First-principles data

Compound  Space group  Theory  ρ [g/cm³]  Energy above the convex hull of competing phases [meV atom⁻¹]  Cohesive energy E<sub>c</sub> [eV atom⁻¹]  Total DOS at the Fermi energy [per eV per atom]
orthorhombic Ti<sub>9</sub>Ru<sub>15</sub>Ge<sub>8</sub> (titanium ruthenium germanide)  Amm2, #38  r²SCAN  9.45  42  5.96  0.20